First-principles data

r2SCAN+rVV10 predicts that the (100) surface of Pb2OF2 in P42/nmc (16.3 Å film) has a surface formation energy of 0.50 J/m^2.

GAM gives the (110) surface of half-Heusler HfRhAs in F-43m (8.5 Å film) a surface formation energy of 1.39 J/m^2.

WC predicts that a (010)-oriented surface of As2 Ga2 In1 Sb1 in Cm, no. 8 (6.3 Å film) (remark: doubtful: it includes the strain energy of another functional's geometry) has a surface formation energy of 0.63 J/m^2.

PET-MAD-S 1.6 (machine-learned potential) predicts that the (110) surface of La2NSeF in C2/m (3.8 Å film) (remark: doubtful: the cells may differ in a second way, such as a distortion that only some of them made, so their differences needn't come from the stated change) has a surface formation energy of 0.94 J/m^2.

PET-OMAD-S (machine-learned potential) gives a (110)-oriented surface of Cl1 K1 O1 Rb2 in Cmcm, no. 63 (7.9 Å film) a surface formation energy of 0.23 J/m^2.

HSEsol predicts that a (010)-oriented surface of C6 Hf5 Ta1 in C2/m, no. 12 (14.6 Å film) (remark: doubtful: it includes the strain energy of another functional's geometry) has a surface formation energy of 3.99 J/m^2.

HSE06 hybrid DFT predicts that the (100) surface of V2Ni3 in Cmcm (19.0 Å film) (remark: doubtful: it includes the strain energy of another functional's geometry) has a surface formation energy of 2.11 J/m^2.

r2SCAN meta-GGA predicts that the (010) surface of MgV2Se4 in C2/m (8.5 Å film) (remark: doubtful: it includes the strain energy of another functional's geometry) has a surface formation energy of 0.63 J/m^2.

PET-OMat-S (machine-learned potential) gives a (101)-oriented surface of Co2 La2 Mg1 in P4/mbm, no. 127 (8.7 Å film) a surface formation energy of 0.62 J/m^2.

r2SCAN meta-GGA gives the (110) surface of Co4Zn in I4/m (3.9 Å film) a surface formation energy of 2.63 J/m^2.

HSE06 hybrid DFT gives a (10-10)-oriented surface of Co1 Ni3 in R-3m, no. 166 (4.2 Å film) (remark: doubtful: it includes the strain energy of another functional's geometry) a surface formation energy of 1.68 J/m^2.

r2SCAN+SOC predicts that a (010)-oriented surface of In3 Ir1 Rh2 in Cmmm, no. 65 (6.6 Å film) (remark: doubtful: it includes the strain energy of another functional's geometry) has a surface formation energy of 1.37 J/m^2.

r2SCAN+SOC predicts that a (010)-oriented surface of B1 Ru1 in Immm, no. 71 (9.8 Å film) has a surface formation energy of 3.21 J/m^2.

HSE12s+SOC predicts that a (100)-oriented surface of Pd1 Sb2 Zr1 in P4/nmm, no. 129 (6.3 Å film) (remark: doubtful: it includes the strain energy of another functional's geometry) has a surface formation energy of 1.09 J/m^2.

vdW-DF-cx gives the (101) surface of LaAgF4 in P4/mmm (13.2 Å film) (remark: doubtful: it includes the strain energy of another functional's geometry) a surface formation energy of 0.51 J/m^2.

GAM predicts that a (100)-oriented surface of N4 Ta1 Ti4 in I4/m, no. 87 (6.6 Å film) (remark: doubtful: it includes the strain energy of another functional's geometry) has a surface formation energy of 2.09 J/m^2.

DFT-LDA predicts that a (001)-oriented surface of barite (BaSO4) (10.7 Å film) (remark: doubtful: it includes the strain energy of another functional's geometry) has a surface formation energy of 0.57 J/m^2.

rVV10 predicts that a (11-20)-oriented surface of Bi1 O3 Sr1 in R-3, no. 148 (12.2 Å film) (remark: doubtful: it includes the strain energy of another functional's geometry) has a surface formation energy of 0.76 J/m^2.

PET-OMAD-S (machine-learned potential) gives a (101)-oriented surface of Ca1 Pt5 Y4 in P4/mmm, no. 123 (13.5 Å film) a surface formation energy of 1.50 J/m^2.

PET-OMat-S (machine-learned potential) gives the (001) surface of V2CuGa in P21/m (8.3 Å film) a surface formation energy of 0.96 J/m^2.

DFT-LDA gives a (010)-oriented surface of La3 Ni1 Si3 in Imm2, no. 44 (10.8 Å film) (remark: doubtful: it includes the strain energy of another functional's geometry) a surface formation energy of 1.49 J/m^2.

DFT (PBEsol) gives a (100)-oriented surface of Hf2 Ni1 Si2 in P4/mbm, no. 127 (12.3 Å film) a surface formation energy of 2.31 J/m^2.

r2SCAN meta-GGA predicts that a (110)-oriented surface of Mg3 Ru1 Sc4 in P4/mmm, no. 123 (6.8 Å film) has a surface formation energy of 1.30 J/m^2.

r2SCAN+SOC predicts that the (110) surface of Cs2TcBr6 in Fm-3m (14.8 Å film) (remark: doubtful: it includes the strain energy of another functional's geometry) has a surface formation energy of 0.12 J/m^2.